Calculated properties

formula & case & method & vertical ionization energy from occupied level 13 (counted from the HOMO, degenerate levels as one) [eV] & vertical ionization energy from occupied level 14 (counted from the HOMO, degenerate levels as one) [eV] & vertical ionization energy from occupied level 15 (counted from the HOMO, degenerate levels as one) [eV] \\
\hline
gaseous PCl2(NEt2) & name: dichloro(diethylamino)phosphine & G0W0@ωB97X-D3(BJ)//ωB97X-D3(BJ) & 16.7 & 16.8 & 18.5 \\